r2SCAN+rVV10 gives P21/c Ca3WO6(10-1) on Fd-3m ZnGa2O4(110) an ideal work of separation of 2.38 J/m2, a smallest cross-interface atomic separation of 1.86 Å and an interface dipole barrier of -1.60 eV. r2SCAN+rVV10 gives a film of rhombohedral CrGeTe3(0001) on tetragonal BaTe2(101) an ideal work of separation of 0.421 J/m2, a smallest cross-interface atomic separation of 3.17 Å and an interface dipole barrier of 0.761 eV. r2SCAN+rVV10 with HSE06 band edges predicts that a Cu(110) contact to single-layer MoTe2 (remark: this method failed a lab check: a barrier's change between two contacts, against spectra) has an electron barrier height of 0.492 eV and a hole barrier height of 0.884 eV. r2SCAN+rVV10 predicts that P31c Si3N4(10-10) on Pm-3m KMgF3(110) has an ideal work of separation of 2.18 J/m2, a smallest cross-interface atomic separation of 1.63 Å and an interface dipole barrier of 1.81 eV.